DFT results

Within r²SCAN+rVV10, SnSbSe4 (P2/m, no. 10) is found to have a mean Bader atomic volume of tin of 16.7 Å^3, a mean Bader atomic volume of antimony of 19.7 Å^3 and a mean Bader atomic volume of selenium of 30.9 Å^3.

Within r2SCAN meta-GGA, Ba2Pd3Ga4Sn (P-4m2) is found to have an unscreened Drude plasma frequency ħω_p of 3.81 eV, a smallest principal value of unscreened ħω_p of 2.23 eV, a lowest plasmon energy of 11.69 eV, a plasmonic quality factor −ε_1/ε_2 at 633 nm of 0.54, a solar absorptance at zero transmittance of 37 % and a visible light transmittance of a 10 nm film of 31 %.

Within r2SCAN meta-GGA, Li4ScPu3Se8 (R-3m) is found to have a spin splitting between the valence band edges of 1.12 eV and an energy separation between the spin-up and spin-down conduction band minima of 0.55 eV.

EuHfO3Cl (C2/m, no. 12) was studied in r2SCAN meta-GGA, where its electron effective mass equals 7.80 m_e.

NiIrTe6 (R-3) was studied in r2SCAN meta-GGA, where its DOS(E_F) equals 0.56 per eV per atom.

Within r2SCAN meta-GGA, Zr8C3ON4 (R-3m, no. 166) is found to have a C11 of 452 GPa, a C12 of 128 GPa, a C13 of 147 GPa, a C33 of 440 GPa, a C44 of 179 GPa and a C14 of -22.3 GPa.

Within r²SCAN+rVV10, MgIn4S7 (P-3m1, no. 164) is found to have a m_h* (ab plane) of 3.2 m_e and a hole mass parallel to the c-axis of 0.37 m_e.

IrGe4 (P3121, no. 152) was studied in r2SCAN meta-GGA, where its density of states at the Fermi energy including spin-orbit interaction equals 0.22 per eV per atom.